orthorhombic Mo3Ti4Zn [Pmmm, orthorhombic]; DFT-r2SCAN; Im ε_inter at ħω = 0.5 eV 100; Im ε_inter at ħω = 0.75 eV 75; Im ε_inter at ħω = 1 eV 54; Im ε_inter at ħω = 1.25 eV 32; Im ε_inter at ħω = 1.5 eV 25; Im ε_inter at ħω = 2 eV 26